Calculated properties

## InGa3N4 [P-43m]
PBE0 results
remark: doubtful: it includes the strain energy of another functional's geometry
InN–GaN mixing energy (F-43m endmembers as reference): 44.90 meV atom⁻¹